First-principles data

When substitutional lead on the aluminum site (site 1 of 2) in trigonal InGaAlN$_3$ in P3m1, No. 156 (1-in-6 replacement) is calculated with DFT (PBEsol) (remark: doubtful: the moment doesn't fit the electron count, so bands are partly filled on this k-mesh), the calculated widest band gap in the vicinity of the Fermi level is 0.383 eV and the calculated energy separation between the highest filled and lowest empty states is 0.000 eV.